PET-OMat-S+D3(BJ) (machine-learned potential) gives Cd5S2Te3 (space group Imm2) a min. optical phonon freq. at Γ (imag. as negative) of 24.69 cm⁻¹.
HSE06 hybrid DFT gives the (110) surface of BaMg3La2 (space group P4/mmm) (11.3 Å film) (remark: doubtful: it includes the strain energy of another functional's geometry) an E_surf of 0.65 J/m^2.
r2SCAN meta-GGA gives neutral Mn_{Pd} (site 3 of 3) in Mn-Pd compound MnPd5 (space group Amm2) (Pd-rich limit, 36-atom supercell) (remark: doubtful: it includes the strain energy of another functional's geometry) an energy of formation of 0.17 eV.
MS1 gives the (110) face of SrN (strontium nitride) (space group C2/m) (9.0 Å thin film) (remark: doubtful: it includes the strain energy of another functional's geometry) an E_surf of 0.75 J/m^2.
r2SCAN meta-GGA gives Al3In2GaP4As2 (space group Cm) a direction-averaged hole mass mh (harmonic mean) of 0.264 m0 and an energy of mixing ΔE_mix (reference states: In5GaP4As2 and Al5GaP4As2, both in space group Cm) of 11.35 meV per atom.
r²SCAN+rVV10 predicts that the Co-Ni-Cu compound CoNi3Cu4 (space group P4mm) has a near-Fermi-level density of states (DOS, window half-width ≈ 0.4 eV) of 0.649 states/eV per atom, a spin polarisation in the vicinity of the Fermi level of -53.15 % and a maximum local spin moment of 2.008 Bohr magnetons.
HSE06 hybrid DFT predicts that Co_{V} in VNbO4 (vanadium niobium oxide) (space group Pmma) (1 in every 4 substituted) (remark: doubtful: it includes the strain energy of another functional's geometry) has a substitution energy E_sub of 3.11 eV.
DFT-LDA predicts that Pb_{Y} (site 2 of 3) in Y3Sc2InN6 (yttrium scandium indium nitride) (space group Cm) (1 in every 6 substituted) (remark: doubtful: it includes the strain energy of another functional's geometry) has a substitution energy E_sub of 6.09 eV.
r2SCAN meta-GGA predicts that YAuSi (space group Cmc21) has a bulk elastic modulus of 102 GPa.
r2SCAN meta-GGA gives a (110) film of Mg-Au-In compound MgAuIn (~9 Å thick, outermost Au replaced by Cu) a work function φ of 3.97 eV.
HSE06 hybrid DFT predicts that Y4ZnC2Bi(11-20) (space group P-6m2) (9.1 Å thin film) (remark: doubtful: it includes the strain energy of another functional's geometry) has an E_surf of 0.90 J/m^2.
HSE06 hybrid DFT gives BaPb2C2O6F2 (space group R-3m) (remark: doubtful: it includes the strain energy of another functional's geometry) a formation energy of -2.01 eV atom⁻¹.